A (11-20) slab of C<sub>4</sub>MoSi<sub>3</sub> (No. 156) (slab thickness = 6.2 Å) was studied in PBE, where its ionization energy equals 4.92 eV.